Crystal  System  Functional  Remark  Binding energy per atom against isolated adatoms (positive if bound) [eV]  Energy to detach one atom as an isolated adatom [eV]
cluster of 6 Nb atoms on the clean β-Si3N4(0001) surface  lowest form found, unreacted with the surface  rev-vdW-DF2  the same calculation in r2SCAN+rVV10 missed its lab check; an atom lies within the surface; rests on an intact structure that is metastable against reacting with the surface; the surface is metastable, as it has a lower form  -0.49  -1.25